[harmonic transition-state theory on r2SCAN+rVV10//rev-vdW-DF2] scission of surface-bound AlH(CH3)F into surface-bound AlHF and CH3 on the Al/Rh termination of RhAl(110) (remark: the same calculation in rev-vdW-DF2 missed its lab check on barriers): log10 k_fwd (s⁻¹) at 200 °C = 5.2, log10 k_fwd (s⁻¹) at 300 °C = 6.5, log10 k_fwd (s⁻¹) at 400 °C = 7.4, log10 of the reactive sticking coefficient at 300 °C = 0.0
[harmonic transition-state theory on RPBE//rev-vdW-DF2] the reaction C2H2* → CHC* + H* on Co(0001): log10 k_fwd (s⁻¹) at 200 °C = 3.3, log10 k_fwd (s⁻¹) at 300 °C = 5.2, log10 k_fwd (s⁻¹) at 400 °C = 6.4, log₁₀(k_−1/s⁻¹), reverse step, per site with θ = 1 for each reacting adsorbate, T = 300 °C = 7.2, log10 of the reactive sticking coefficient at 300 °C = 0.0
[harmonic transition-state theory on r2SCAN+rVV10//rev-vdW-DF2] the reaction COOH* → COH* + O* on Ni(111) (remark: the same calculation in rev-vdW-DF2 missed its lab check on barriers): log10 k_fwd (s⁻¹) at 200 °C = 1.2, log10 k_fwd (s⁻¹) at 300 °C = 3.2, log10 k_fwd (s⁻¹) at 400 °C = 4.6, log₁₀(k_−1/s⁻¹), reverse step, per site with θ = 1 for each reacting adsorbate, T = 300 °C = 1.6
[harmonic transition-state theory on optB88-vdW//rev-vdW-DF2] *IrF2 → *IrF + *F over Ir(211) (remark: the same calculation in rev-vdW-DF2 missed its lab check on barriers; no saddle was found on the path): log10 k_fwd (s⁻¹) at 200 °C = 12.9, log10 k_fwd (s⁻¹) at 300 °C = 13.1, log10 k_fwd (s⁻¹) at 400 °C = 13.1, log₁₀(k_−1/s⁻¹), reverse step, per site with θ = 1 for each reacting adsorbate, T = 300 °C = 5.8
[harmonic transition-state theory on optB88-vdW//rev-vdW-DF2] the reaction (CH3)3CN* → CH3C(CH3)N* + CH3* on N-terminated ε-TaN(10-11) (remark: the same calculation in rev-vdW-DF2 missed its lab check on barriers): log10 k_fwd (s⁻¹) at 200 °C = 1.6, log10 k_fwd (s⁻¹) at 300 °C = 3.6, log10 k_fwd (s⁻¹) at 400 °C = 5.0, log₁₀(k_−1/s⁻¹), reverse step, per site with θ = 1 for each reacting adsorbate, T = 300 °C = 0.2
[harmonic transition-state theory on r2SCAN+rVV10//rev-vdW-DF2] the reaction cyclo[C(CH2CH3)CH(O)CHCHCHCH]* + O* → cyclo[C(CH2CH2)CH(O)CHCHCHCH]* + OH* on Ru(10-11) (remark: the same calculation in rev-vdW-DF2 missed its lab check on barriers): log10 of the forward rate constant in s⁻¹ at 200 °C, per site at unit coverages = -1.1, log10 of the forward rate constant in s⁻¹ at 300 °C, per site at unit coverages = 1.2, log10 of the forward rate constant in s⁻¹ at 400 °C, per site at unit coverages = 2.8, log₁₀(k_−1/s⁻¹), reverse step, per site with θ = 1 for each reacting adsorbate, T = 300 °C = 2.6
[harmonic transition-state theory on r2SCAN+rVV10//rev-vdW-DF2] *Si3H8 → *SiH3SiH2 + *SiH3 on the Si-terminated (111) facet of C54-TiSi2 (remark: the same calculation in rev-vdW-DF2 missed its lab check on barriers; an earlier saddle may be higher; it probably has a faster way to split): log10 k_fwd (s⁻¹) at 200 °C = 8.7, log10 k_fwd (s⁻¹) at 300 °C = 9.4, log10 k_fwd (s⁻¹) at 400 °C = 9.9, log₁₀(k_−1/s⁻¹), reverse step, per site with θ = 1 for each reacting adsorbate, T = 300 °C = 6.6, log10 of the reactive sticking coefficient at 300 °C = -1.6
[harmonic transition-state theory on rev-vdW-DF2] NO* dissociation to N* and O* on the Cu(111) surface (remark: this method missed its lab check on barriers): log10 k_fwd (s⁻¹) at 200 °C = -3.8, log10 k_fwd (s⁻¹) at 300 °C = -1.0, log10 k_fwd (s⁻¹) at 400 °C = 1.0, log₁₀(k_−1/s⁻¹), reverse step, per site with θ = 1 for each reacting adsorbate, T = 300 °C = -1.5
[harmonic transition-state theory on rev-vdW-DF2] cyclo[CH(SiH3)CHCHCHCH](ads) → cyclo[CH(SiH2)CHCHCHCH](ads) + H(ads) over Si-terminated NiSi2 (111) (remark: this method missed its lab check on barriers): log10 k_fwd (s⁻¹) at 200 °C = -2.7, log10 k_fwd (s⁻¹) at 300 °C = -0.1, log10 k_fwd (s⁻¹) at 400 °C = 1.7, log₁₀(k_−1/s⁻¹), reverse step, per site with θ = 1 for each reacting adsorbate, T = 300 °C = -3.5, log10 of the reactive sticking coefficient at 300 °C = -7.3
[harmonic transition-state theory on optB88-vdW//rev-vdW-DF2] the reaction CH3N(CH2)CH2CN(CH)CH3* → CH3N(CH)CH2CN(CH)CH3* + H* on Al/Co-terminated CoAl(110) (remark: the same calculation in rev-vdW-DF2 missed its lab check on barriers): log10 k_fwd (s⁻¹) at 200 °C = 8.1, log10 k_fwd (s⁻¹) at 300 °C = 9.0, log10 k_fwd (s⁻¹) at 400 °C = 9.6, log₁₀(k_−1/s⁻¹), reverse step, per site with θ = 1 for each reacting adsorbate, T = 300 °C = 7.3
[harmonic transition-state theory on r2SCAN+rVV10//rev-vdW-DF2] elementary step CHCHCCHCH* → CHCHC* + C2H2* on Si-terminated PtSi(011) (b < a < c setting) (remark: the same calculation in rev-vdW-DF2 missed its lab check on barriers): log10 k_fwd (s⁻¹) at 200 °C = -16.0, log10 k_fwd (s⁻¹) at 300 °C = -10.8, log10 k_fwd (s⁻¹) at 400 °C = -7.1
[harmonic transition-state theory on rev-vdW-DF2] *AlF2 → *AlF + *F over Rh(111) (remark: this method missed its lab check on barriers): log10 k_fwd (s⁻¹) at 200 °C = -0.1, log10 k_fwd (s⁻¹) at 300 °C = 2.1, log10 k_fwd (s⁻¹) at 400 °C = 3.7, log₁₀(k_−1/s⁻¹), reverse step, per site with θ = 1 for each reacting adsorbate, T = 300 °C = 11.4
[harmonic transition-state theory on RPBE//rev-vdW-DF2] the reaction CH3C(CH2)CH2* → CH3C(CH)CH2* + H* on W(110): log10 k_fwd (s⁻¹) at 200 °C = 10.1, log10 k_fwd (s⁻¹) at 300 °C = 10.7, log10 k_fwd (s⁻¹) at 400 °C = 11.2, log₁₀(k_−1/s⁻¹), reverse step, per site with θ = 1 for each reacting adsorbate, T = 300 °C = 5.6
[harmonic transition-state theory on rev-vdW-DF2] reaction Ti(CH3CH(CH3)O)3N* → Ti(CH3CH(CH3)O)2N* + CH3CH(CH3)O* on N/Ti-terminated TiN(100) (remark: this method missed its lab check on barriers): log10 k_fwd (s⁻¹) at 200 °C = 1.2, log10 k_fwd (s⁻¹) at 300 °C = 3.3, log10 k_fwd (s⁻¹) at 400 °C = 4.7, log₁₀(k_−1/s⁻¹), reverse step, per site with θ = 1 for each reacting adsorbate, T = 300 °C = 8.1
[harmonic transition-state theory on RPBE//rev-vdW-DF2] reaction CH3C(CH2)CH2* → tmm* + H* on Si-terminated tetragonal MoSi2(112), tmm: trimethylenemethane: log10 k_fwd (s⁻¹) at 200 °C = 5.1, log10 k_fwd (s⁻¹) at 300 °C = 6.4, log10 k_fwd (s⁻¹) at 400 °C = 7.4, log₁₀(k_−1/s⁻¹), reverse step, per site with θ = 1 for each reacting adsorbate, T = 300 °C = 3.0
[harmonic transition-state theory on rev-vdW-DF2] *CHCCCH → *CHCCC + *H over Mo(110) (remark: this method missed its lab check on barriers): log10 k_fwd (s⁻¹) at 200 °C = 4.9, log10 k_fwd (s⁻¹) at 300 °C = 6.4, log10 k_fwd (s⁻¹) at 400 °C = 7.4, log₁₀(k_−1/s⁻¹), reverse step, per site with θ = 1 for each reacting adsorbate, T = 300 °C = 4.0, log10 of the reactive sticking coefficient at 300 °C = 0.0
[harmonic transition-state theory on optB88-vdW//rev-vdW-DF2] dissociation of adsorbed HCO into adsorbed CH and O on the Ni/Si-terminated NiSi(111) surface (remark: the same calculation in rev-vdW-DF2 missed its lab check on barriers): log10 k_fwd (s⁻¹) at 200 °C = 7.7, log10 k_fwd (s⁻¹) at 300 °C = 8.7, log10 k_fwd (s⁻¹) at 400 °C = 9.3, log₁₀(k_−1/s⁻¹), reverse step, per site with θ = 1 for each reacting adsorbate, T = 300 °C = -0.6
[harmonic transition-state theory on RPBE//rev-vdW-DF2] surface reaction SiH4_ads + Br_ads → SiH3_ads + HBr_ads on Si-terminated Mo3Si(110): log10 of the forward rate constant in s⁻¹ at 200 °C, per site at unit coverages = 0.0, log10 of the forward rate constant in s⁻¹ at 300 °C, per site at unit coverages = 2.3, log10 of the forward rate constant in s⁻¹ at 400 °C, per site at unit coverages = 3.9, log₁₀(k_−1/s⁻¹), reverse step, per site with θ = 1 for each reacting adsorbate, T = 300 °C = 10.6
[harmonic transition-state theory on r2SCAN+rVV10//rev-vdW-DF2] the reaction SiCl2I* → SiCl2* + I* on Co/Si-terminated CoSi(100) (remark: the same calculation in rev-vdW-DF2 missed its lab check on barriers; the slab's lower magnetic state isn't used): log10 k_fwd (s⁻¹) at 200 °C = 11.2, log10 k_fwd (s⁻¹) at 300 °C = 11.4, log10 k_fwd (s⁻¹) at 400 °C = 11.6, log₁₀(k_−1/s⁻¹), reverse step, per site with θ = 1 for each reacting adsorbate, T = 300 °C = 10.7
[harmonic transition-state theory on RPBE//rev-vdW-DF2] elementary step NH3* + Cl* → NH2* + HCl* on Al/Ni-terminated NiAl(110): log10 of the forward rate constant in s⁻¹ at 200 °C, per site at unit coverages = -1.6, log10 of the forward rate constant in s⁻¹ at 300 °C, per site at unit coverages = 0.8, log10 of the forward rate constant in s⁻¹ at 400 °C, per site at unit coverages = 2.4, log₁₀(k_−1/s⁻¹), reverse step, per site with θ = 1 for each reacting adsorbate, T = 300 °C = 8.8
[harmonic transition-state theory on RPBE//rev-vdW-DF2] reaction SiCH2CHCH2* → CH2CHCH2* + Si* on Si-terminated MnP-type RhSi(011) (axes b < a < c) (remark: no saddle was found on the path): log10 k_fwd (s⁻¹) at 200 °C = 10.8, log10 k_fwd (s⁻¹) at 300 °C = 11.4, log10 k_fwd (s⁻¹) at 400 °C = 11.8, log₁₀(k_−1/s⁻¹), reverse step, per site with θ = 1 for each reacting adsorbate, T = 300 °C = 11.6
[harmonic transition-state theory on RPBE//rev-vdW-DF2] elementary step CH3N* → CH3* + N* on the Si-terminated (210) surface of TiSi (cell with b < c < a): log10 k_fwd (s⁻¹) at 200 °C = -4.4, log10 k_fwd (s⁻¹) at 300 °C = -1.3, log10 k_fwd (s⁻¹) at 400 °C = 1.0, log₁₀(k_−1/s⁻¹), reverse step, per site with θ = 1 for each reacting adsorbate, T = 300 °C = 1.3
[harmonic transition-state theory on r2SCAN+rVV10//rev-vdW-DF2] dissociation of adsorbed CH3C(CH2)C(CH2)CH2 into CH2C(CH2)C(CH2)CH2* and H* on Al-terminated RuAl(100) (remark: the same calculation in rev-vdW-DF2 missed its lab check on barriers; the barrier may be too low, as DFT didn't follow the whole path): log10 k_fwd (s⁻¹) at 200 °C = 2.5, log10 k_fwd (s⁻¹) at 300 °C = 4.4, log10 k_fwd (s⁻¹) at 400 °C = 5.6, log₁₀(k_−1/s⁻¹), reverse step, per site with θ = 1 for each reacting adsorbate, T = 300 °C = 2.8
[harmonic transition-state theory on RPBE//rev-vdW-DF2] scission of surface-bound Al(C2H5)3Cl into surface-bound Al(C2H5)2Cl and C2H5 on the Al/Ir termination of IrAl(110) (remark: a bond is so stretched that an adsorbate may be little more than its pieces; the barrier may be far too high, as the path may not begin at the reactant's lowest pose; the path may not begin at the reactant's pose; no saddle was found on the path): log10 k_fwd (s⁻¹) at 200 °C = 11.5, log10 k_fwd (s⁻¹) at 300 °C = 11.9, log10 k_fwd (s⁻¹) at 400 °C = 12.3